DFT results

Formula, Symmetry, System, Method, Magnetic moment [μ_B/atom]
CoS2O5, "C2/c, monoclinic", -, PBE+U, 0.0
ZrV2SSe5, "P3m1, trigonal", on the lattice of ZrSn2SSe5, LDA, 0.3
MnPO4, "Cmcm, orthorhombic", "+2% biaxial strain in the (001) plane, other dimensions held", PBEsol, 0.7
PbV2SnO6, Fm-3m, -, LDA, 0.1